compound & case & functional & remark & result \\
\hline
adsorbed CHF$_{3}$ on bare Mo(110) & intact molecule, surface coverage 0.89 nm^-2 & r2SCAN+rVV10 & - & d$_{min}$(F_ads-Mo_surf) 2.67 Å; largest-magnitude change in C-F bond length on adsorption (signed) 0.027 Å; largest-magnitude change in C-H bond length on adsorption (signed) 0.001 Å \\
Mo(NH)F6 adsorbed on Mo/N-terminated β-Mo2N(001) & - & rev-vdW-DF2 & some starts fell apart, so it may be short-lived & d$_{min}$(F–Mo), adsorbate F to surface Mo 2.00 Å; d$_{min}$(N–Mo), adsorbate N to surface Mo 2.02 Å; longest Mo-F bond length in the adsorbate 2.21 Å; adsorbate Mo–N bond length 1.99 Å; adsorbate N–H bond length 1.03 Å \\
atomic F adsorbed on a free monolayer of MoS2, with one top S in 16 missing & coverage 0.72 per nm² & r2SCAN+rVV10 & - & d$_{min}$(F_ads-Mo_surf) 2.14 Å \\